{"formula": "a shorted capacitor of polar (Pca21) Hf0.5Zr0.5O2 (001) between Ru(0001) electrodes", "case": "8 cation planes thick, ordered alloy, hcp Ru strained to fit the film, abrupt single-domain model, polarization counted from cubic fluorite, polarized from bottom to top, with one O vacancy in the outermost layer at the bottom interface, one per 79 Å², neutral cell", "xc": "RPBE on r2SCAN+rVV10 geometries", "remark": "not checked against measurements; the electrode is strained by up to 5.9%", "vacancy formation energy (relative to O2 at 0 K, uncorrected) [eV]": 2.92}
{"formula": "a shorted capacitor of polar (Pca21) Hf0.5Zr0.5O2 (111) between Rh(111) electrodes", "case": "6 cation planes thick, ordered alloy, fcc Rh strained to fit the film, abrupt single-domain model, polarization counted from cubic fluorite, polarized from bottom to top, with one O vacancy just above cation plane 5 from the bottom (by its place in the cubic fluorite), on a site that is fourfold in the bulk, one per 45 Å², neutral cell", "xc": "RPBE on r2SCAN+rVV10 geometries", "remark": "not checked against measurements", "vacancy formation energy (relative to O2 at 0 K, uncorrected) [eV]": 4.82}
{"formula": "a shorted capacitor of polar (Pca21) Hf0.5Zr0.5O2 (001) between Mo(110) electrodes", "case": "8 cation planes thick, ordered alloy, bcc Mo strained to fit the film, abrupt single-domain model, polarization counted from cubic fluorite, polarized from bottom to top, with one O vacancy between cation planes 3 and 4 from the bottom, on a site that is threefold in the bulk, one per 79 Å², neutral cell", "xc": "RPBE on r2SCAN+rVV10 geometries", "remark": "not checked against measurements; the defect is spread over several sites; includes a change in the film far from the defect", "vacancy formation energy (relative to O2 at 0 K, uncorrected) [eV]": 5.15}
{"formula": "shorted FeCAP made of (001)-oriented Pca21 Hf₀.₅Zr₀.₅O₂ and (111)-oriented, titanium-terminated TiN electrodes", "case": "8 cation planes thick, ordered alloy, rock-salt TiN strained to fit the film, abrupt single-domain model, polarization counted from cubic fluorite, polarized from bottom to top, with one O vacancy between cation planes 5 and 6 from the bottom, on a site that is fourfold in the bulk, one per 79 Å², neutral cell", "xc": "r2SCAN+rVV10", "remark": "not checked against measurements; the film became distorted at an interface", "vacancy formation energy (relative to O2 at 0 K, uncorrected) [eV]": 6.46, "number of electrons that the defect gives the bottom electrode's own atoms (Bader)": -0.02, "number of electrons that the defect gives the top electrode's own atoms (Bader)": 0.00}
{"formula": "a shorted capacitor of polar (Pca21) Hf0.5Zr0.5O2 (111) between Pt(111) electrodes", "case": "6 cation planes thick, ordered alloy, fcc Pt strained to fit the film, abrupt single-domain model, polarization counted from cubic fluorite, polarized from bottom to top, with one O vacancy just above cation plane 1 from the bottom (by its place in the cubic fluorite), on a site that is fourfold in the bulk, one per 45 Å², neutral cell", "xc": "LDA on r2SCAN+rVV10 geometries", "remark": "not checked against measurements; an electrode reconstructed", "vacancy formation energy (relative to O2 at 0 K, uncorrected) [eV]": 3.90}
{"formula": "short-circuited Ru(0001)/Pca2_1-ZrO₂(111)/Ru(0001) heterostructure", "case": "6 cation planes thick, hcp Ru strained to fit the film, abrupt single-domain model, polarization counted from cubic fluorite, polarized from bottom to top, with one O vacancy in the outermost layer at the top interface, one per 46 Å², neutral cell", "xc": "r2SCAN+rVV10", "remark": "not checked against measurements", "vacancy formation energy (relative to O2 at 0 K, uncorrected) [eV]": 4.12, "number of electrons that the defect gives the bottom electrode's own atoms (Bader)": 0.03, "number of electrons that the defect gives the top electrode's own atoms (Bader)": 0.78}
{"formula": "short-circuited Ru(0001)/Pca2_1-HfO₂(111)/Ru(0001) heterostructure", "case": "6 cation planes thick, hcp Ru strained to fit the film, abrupt single-domain model, polarization counted from cubic fluorite, polarized from bottom to top, with one O vacancy in the outermost layer at the top interface, one per 45 Å², neutral cell", "xc": "r2SCAN+rVV10", "remark": "not checked against measurements", "vacancy formation energy (relative to O2 at 0 K, uncorrected) [eV]": 4.19, "number of electrons that the defect gives the bottom electrode's own atoms (Bader)": -0.01, "number of electrons that the defect gives the top electrode's own atoms (Bader)": 0.87}